compound & symmetry & system & method & remark & result \\
\hline
orthorhombic rhodium silicide & - & (100) single crystal, in-plane transport perpendicular to [010], fully diffuse surface scattering (p = 0) & r2SCAN + a Boltzmann size-effect model & not checked against measurements; its bulk resistivity comes from a calculation that missed its lab check & ρ(295 K) of a square wire, w = h = 5 nm 119 micro-ohm cm; ρ(295 K) of a square wire, w = h = 10 nm 93.1 micro-ohm cm; ρ(295 K) of a square wire, w = h = 20 nm 80.4 micro-ohm cm \\
hydroxylated ZrO2(-111) in the monoclinic phase, with 4.5 bridging OH/nm² & - & reaction O-H* + MoCl5 → O-MoCl4* + HCl at a full inhibitor layer of acetylacetone (enol) (bound by Hacac + OH* → C5H7O2* + H2O; 3.0 per nm²), surface cell area 1.33 nm² & optB88-vdW//r2SCAN+rVV10 & not checked against measurements; an unconfirmed saddle & ETS relative to the separated reactants 1.27 eV; inhibitor-induced shift in transition-state energy (inhibited minus uninhibited surface, each at its best site) 3.14 eV \\
a-Ta2O5 (4.7 OH/nm²) & - & reaction Hf(NO3)4 → Hf(NO3)3* + NO3* (with one of the surface's OH pulled off it and onto the Hf), surface cell area 1.27 nm² & r2SCAN+rVV10 & one patch of a glass that a learned potential made; the slab has a lower form & dTS(Hf–O) of the bond formed in the reaction 1.86 Å; dTS(O–Ta) of the bond formed in the reaction 2.24 Å; shorter of the two scissile hafnium–oxygen bond distances at the transition state 3.07 Å; hafnium–oxygen distance in the transition state for the longer of the two such bonds broken in the reaction 4.24 Å; lower bound on the saddle-point imaginary frequency 29 cm^-1 \\
SrTiO3 with an amorphous structure & - & reaction Ti-O + H2O → Ti-OH + H-O of one molecule with one Ti-O bond, single representative site, bond length 1.83 Å, nearest neighbors 5 O for the attacked Ti and 2 Ti and 2 Sr for the leaving O, whose other bonds lie at 90°, 94° and 129° to the breaking bond & r2SCAN on r2SCAN+rVV10 geometries & the same calculation in r2SCAN+rVV10 missed its lab check on reaction energies; a learned potential made the glass; other bonds change too; the search is unsure in glasses with a metal; the attacked bond doesn't fully break & reaction energy ΔE referenced to the isolated molecule and the bare glass, negative if favorable 0.03 eV \\
(32-52) twin in WC-type MoP & - & - & RPBE & not checked against measurements & interfacial energy of the grain boundary 1.513 J/m2 \\
Ir(CH3NC(CH2)NCH3) adsorbed on Si-terminated IrSi(011) (axes b < a < c) & - & - & rev-vdW-DF2 & - & shortest adsorbate-to-substrate Ir–Si bond distance 2.26 Å; shortest Ir-Ir bond length at the adsorbate/surface interface 2.64 Å; shortest adsorbate-to-substrate C–Si bond distance 1.98 Å; shortest adsorbate-to-substrate N–Si bond distance 1.81 Å; d_C–C of the adsorbed species 1.48 Å; largest C-N bond length inside the adsorbate 1.48 Å \\
3C-silicon carbide & - & antimony at the carbon position, q = +1, without phonon-carrier scattering & r2SCAN + T-matrix and Boltzmann transport & this method missed its lab check on dopants that give free carriers; the defect's scattering is probably a little low; may not be converged in the phonon mesh & lattice heat conductivity for 1 × 10¹⁷ defects per cubic centimetre at room temperature 499 W/(m·K); κph (T = 300 K, n_def = 1 × 10¹⁸ cm⁻³) 467 W/(m·K); lattice thermal conductivity (LTC) with 1 × 10^19 defects/cm^3 at room temperature 365 W/(m·K); κL at room temperature with 1 × 10²⁰ defects/cm³ 182 W/(m·K) \\
(Be + F)-doped rutile TiO2 (16-f.u. cell, 1 Ti replaced with Be, 2 O replaced with F) & - & most stable of the configurations tested, unstressed P1 structure, axes as in ideal rutile with a ≤ b & PBEsol on r2SCAN+rVV10 geometries & this method missed its lab check; the rutile cell is partly reconstructed; the rutile cell can't hold a distortion that may lower it & ion-clamped dielectric constant in the a direction 6.60; optical dielectric constant along the b axis 6.72; optical dielectric constant along the c axis 7.62 \\
bare Pt(111) facet & - & reaction SiMe3(NMe2) → SiMe3* + NMe2* (dissociative adsorption), 1.07 nm² supercell & rev-vdW-DF2//r2SCAN+rVV10 & r2SCAN+rVV10 missed its lab check on barriers; its electronic state is in doubt & transition-state energy relative to the adsorbed state 0.97 eV; ETS relative to separated reactants -0.23 eV; activation energy of the reverse reaction 0.75 eV; effective energy barrier (largest climb from any state to any later state on the path) 0.97 eV \\
a free-standing (210) film of 12 cation layers cut from antipolar orthorhombic (Pbca) Hf0.5Zr0.5O2 & - & indexed on a 10.0 × 5.2 × 5.1 Å cell, Hf and Zr in alternate planes, bare & r2SCAN+rVV10 & not checked against measurements & mean cation–anion bond length in cation layer 1 (numbered from the higher-vacuum-level side) 2.069 Å; mean cation–anion bond length in cation layer 2 (numbered from the higher-vacuum-level side) 2.136 Å; mean cation–anion bond length in cation layer 3 (numbered from the higher-vacuum-level side) 2.137 Å; mean cation–anion bond length in cation layer 4 (numbered from the higher-vacuum-level side) 2.141 Å; mean cation–anion bond length in cation layer 5 (numbered from the higher-vacuum-level side) 2.142 Å; mean cation–anion bond length in cation layer 6 (numbered from the higher-vacuum-level side) 2.141 Å \\
the gas-phase dissociative electron attachment e⁻ + GeCl2(OtBu) → GeCl2 + OtBu⁻ & - & - & B2GP-PLYP-D3(BJ)//ωB97X-D3(BJ) & not checked against measurements & thermochemical reaction threshold ΔE(0 K) 0.06 eV \\
hydroxylated bixbyite In2O3(111), with 3.4 bridging OH per nm² & - & surface In atom (bonded to 5 O; 1.5 Å below the adsorbate-free surface's top heavy atom) beside the adsorbed product of the step O-H* + Hf(NMe2)4 → O-Hf(NMe2)3* + HNMe2, coverage 0.56 per nm² & r2SCAN ΔSCF on r2SCAN+rVV10 geometries & its lab check passed, but had no case like this; the product may have lower forms & In 3d5/2 BE shift from the substrate line (initial-state part only) 0.46 eV \\
layered hexagonal ZnO doped with 50 cat% Mg, held flat & - & in-plane lattice fixed to that of wurtzite (0001) at 0% biaxial strain, one Zn24Mg24O48 special quasirandom structure & HSE06 on r2SCAN+rVV10 geometries & not checked against measurements & E_VBM − E_VBM(wurtzite film), aligned at the anions 0.21 eV; CBM relative to the wurtzite film's CBM (anion-aligned) 0.58 eV \\
single gas-phase pair of neutral He and Sc atoms & - & lowest state identified, atoms colliding head-on, vs. initial relative kinetic energy & scalar-relativistic CCSD(T) & not checked against measurements & r_min at 1 eV 1.768 Å; r_min at 3 eV 1.424 Å; r_min at 10 eV 1.122 Å; r_min at 30 eV 0.839 Å; r_min at 100 eV 0.553 Å; r_min at 300 eV 0.367 Å \\
cubic rhodium (Rh) & Fm-3m, No. 225 & randomly located oxygen interstitial defects (O_i), concentration of 5.8 per 100 host sites & DFT-PBEsol & - & g(EF), electronic density of states per atom at the Fermi level 1.3 states/(eV atom) \\
a-InGaZnO4 (cooling rate 3 K/ps) & - & Zn atom (bonded to 4 O; 3.76 Å from the defect) at interstitial H (charge +1; as a hydroxyl; nearest metals Zn at 2.3 Å, Ga at 2.4 Å, In at 2.5 Å, In at 2.8 Å and Zn at 3.0 Å) & HSE06 on r2SCAN geometries & such values missed their lab check; a learned potential made the glass; includes a lasting rearrangement of the glass & ⁶⁷Zn quadrupole coupling C_Q (eQV_zz/h) -22.1 MHz \\
P42/nmc-phase Hf0.5Zr0.5O2 with 3.12% Y and 3.12% Ga cation substitution, compensated by vacancies on 1.56% of the O sites & - & fully relaxed, single Hf15Zr15YGaO63 SQS & HSE06 on r2SCAN+rVV10 geometries & not checked against measurements & theoretical E_gap (counting any defect levels) 5.75 eV \\
Ti single atom + V_S(top) in free-standing 1T-HfS2 monolayer & - & - & rev-vdW-DF2 on r2SCAN+rVV10 geometries & not checked against measurements; may not be converged & activation energy for passing through the sheet from above, starting from the landing site 1.73 eV; Ea for penetration of the sheet from below, from the landing site 2.43 eV \\
MoHO2F on Mo(110) & - & - & rev-vdW-DF2 & this method missed its lab check & E_f (vs. Mo(s), HF(g), H2O(g), H2(g)) -3.95 eV \\
diamond cubic Si & Fd-3m & As on Si's site next to Pt on Si's site, charge -1, spin 1, about C3v symmetry, nucleus: Si with 4 Si at 2.36 Å, 5.93 Å from the atom with the most spin, mean of 6 alike & DFT-HSE06 & the ground state is unsure; sensitive to the k-mesh & atomic spin population (Voronoi partitioning) 0.035 electrons; s-orbital spin population in the atom's PAW sphere 0.005 electrons; p contribution to the site's PAW-sphere spin magnetisation 0.012 electrons; d-projected spin magnetization within the atom's PAW sphere 0.001 electrons \\
system of two uncharged Os atoms in free space & - & lowest state identified, atoms colliding head-on, vs. initial relative kinetic energy & scalar-relativistic Hartree-Fock & not checked against measurements & r_min at 300 eV 0.996 Å; r_min at 1000 eV 0.768 Å; r_min at 3000 eV 0.583 Å \\
surface-hydroxylated m-HfO2(-111) (2.3 OH_t and 2.3 OH_br per nm²) & - & Hf atom (bonded to 4 N and C, and to 2 O of the surface) of intact adsorbed Hf(NEtMe)4, surface coverage 0.76 nm⁻² & HSE06 ΔSCF on r2SCAN+rVV10 geometries & its lab check passed, but had no case like this; less sure for a transition metal in a compound & ΔBE(Hf 4f7/2) vs. the substrate peak -0.38 eV \\
Y+Ta co-substituted HfO2 with the tetragonal P42/nmc structure (cation-site fractions: 12.5% Y, 12.5% Ta) & - & fully relaxed, single Hf24Y4Ta4O64 SQS & DFT-PBEsol & not checked against measurements; the tetragonal cell is distorted, and is tetragonal only on average & one third of the trace of the optical dielectric tensor 5.18 \\
amorphous In-Ga-Zn-O (In:Ga:Zn = 3:1:1) & - & Zn atom (neighbours O at 1.91, 1.94 and 2.04 Å; nearest metal In at 2.79 Å; 1.73 Å from the defect) at an O vacancy (charge +1; the missing O was bonded to 2 In and 2 Zn; nearest metals Zn at 1.7 Å, In at 2.1 Å, Zn at 2.3 Å, In at 2.4 Å and In at 3.8 Å) & LAK on r2SCAN geometries & not checked against measurements; a learned potential made the glass; it may ionize in a larger cell; the isotropic part lacks core polarization; this form is never the stable one in HSE06 & Fermi contact term a_iso for ⁶⁷Zn 169 MHz; ⁶⁷Zn hyperfine tensor eigenvalue closest to zero 157 MHz; ⁶⁷Zn hyperfine tensor eigenvalue of second-largest magnitude 161 MHz; ⁶⁷Zn hyperfine principal value (largest in magnitude) 189 MHz \\